With DFT-r2SCAN, we obtain for Ga2Ca3P4 [C2/c, No. 15] a m_h at 13° to the (001) plane normal of 0.22 m_e, a m_h* along b of 0.58 m_e and a hole mass 13° off the a-axis of 0.62 m_e.

With DFT-r2SCAN, we obtain for PtIrNi2 [P4/mmm, No. 123] a net magnetic moment μ of 0.00 Bohr magnetons per atom.

Calculations on InCuRhCa2 [Imm2, No. 44] with DFT-r2SCAN yield a number of electrons in occupied 4d states per Rh atom of 8.8, an occupied Rh 4d band center relative to the Fermi level of -1.97 eV, a number of electrons in occupied 3d states per Cu atom of 9.8, an occupied Cu 3d band center relative to the Fermi level of -3.12 eV, a number of electrons in occupied 5s states per In atom of 1.5 and an occupied In 5s band center relative to the Fermi level of -5.84 eV.

With DFT-r2SCAN, we obtain for RuSbO4 [P21/c, No. 14] an average Bader volume of Ru of 11.9 Å^3, an average Bader volume of Sb of 9.3 Å^3 and an average Bader volume of O of 11.6 Å^3.

Calculations on ZnZr4Sc5 [P4/mmm, No. 123] with DFT-r2SCAN yield a plasma frequency of 2.60 eV, an rms electron group velocity at E_F of 2.40 ×10⁵ m/s, a ρ_0λ product of 19.3 ×10⁻¹⁶ Ω m², a lowest plasma frequency ω_p of 1.42 eV, a largest principal value of ω_p of 3.03 eV and a ρ_0λ along the best axis of 14.5 ×10⁻¹⁶ Ω m².

With r²SCAN+rVV10, we obtain for Ba3Bi2O [Cmcm] a C11 of 46.2 GPa, a C12 of 28.2 GPa, a C13 of 16.2 GPa, a C22 of 75.2 GPa, a C23 of 19.5 GPa and a C33 of 56.5 GPa.

Calculations on Zn9Cu2Ni [P-1, No. 2] with DFT-r2SCAN yield a real part of the dielectric constant at a wavelength of 633 nm of -15 and an Im(ε) at 633 nm of 25.

With r²SCAN+rVV10, we obtain for C7H4O2SZn [C2/c] an avg. Bader charge (Zn) of 1.18 e, an avg. Bader charge (H) of 0.06 e, an avg. Bader charge (C) of 0.21 e, an avg. Bader charge (O) of -1.25 e and an avg. Bader charge (S) of -0.36 e.

With DFT-r2SCAN, we obtain for La2NiRh [Fm-3m] a reflectance (λ = 450 nm) of 49 %, a reflectance (λ = 550 nm) of 56 %, a reflectance (λ = 633 nm) of 55 % and a reflectance (λ = 650 nm) of 56 %.

Calculations on Ga3AuLa [Cmcm, No. 63] with DFT-r2SCAN yield an unscreened Drude plasma energy of 5.23 eV, a minimum unscreened plasma energy over polarizations of 4.64 eV, a lowest bulk plasmon energy of 13.03 eV, a localized surface plasmon resonance quality factor −ε_1/ε_2 at 633 nm of 0.10, an absorptance averaged over the solar spectrum in the opaque limit of 39 % and a daylight transmittance of a 10 nm film of 21 %.

Calculations on In2Pd9V [P4/mmm, No. 123] with DFT-r2SCAN yield an indium electric field gradient (V_zz) of 1.00 ×10²¹ V/m², a (V_xx − V_yy)/V_zz at the In site of 0.00, a size of the In NMR quadrupolar coupling C_Q of 18.8 MHz and a highest nuclear quadrupole resonance frequency of indium of 3.13 MHz.

With r²SCAN+rVV10, we obtain for ScGdBa3S6 [R-3c, No. 167] a net magnetic moment μ of 0.64 Bohr magnetons per atom.

Calculations on GaMg2AgSe4 [I-42m, No. 121] with r²SCAN+rVV10 yield a silver electric field gradient (V_zz) of 4.29 ×10²¹ V/m², a (V_xx − V_yy)/V_zz at the Ag site of 0.00, a magnesium electric field gradient (V_zz) of 0.22 ×10²¹ V/m², a (V_xx − V_yy)/V_zz at the Mg site of 0.00, a size of the Mg NMR quadrupolar coupling C_Q of 1.04 MHz and a highest nuclear quadrupole resonance frequency of magnesium of 0.313 MHz.

Calculations on C2H8Fe2N8O7S4 [P-1, No. 2] with r²SCAN+rVV10 yield a N–H nearest-neighbor distance of 1.01 Å, an O–N nearest-neighbor distance of 1.15 Å, a C–N nearest-neighbor distance of 1.32 Å, an O–S nearest-neighbor distance of 1.45 Å, a Fe–N nearest-neighbor distance of 1.65 Å and a C–S nearest-neighbor distance of 1.73 Å.

Calculations on GdHTe [P-6m2, No. 187] with DFT-r2SCAN yield a m* of holes parallel to the (001) plane of 0.24 m_e and a hole mass parallel to the c-axis of 1.8 m_e.

Calculations on Na2MgSi5O12 [P2/c] with DFT-HSE06 yield a theoretical energy gap of 7.01 eV.